BSi2P (#122), +1.2% uniaxial strain along [100]
functional: PBEsol
calculated band-gap energy: 0.2 eV